Crystal; Space group; Theory; Energy of mixing from InGaAs2 and AlGaAs2 in the Cm structure [meV/atom]
AlIn2Ga3As6; Cm; GGA-PBEsol; 8.234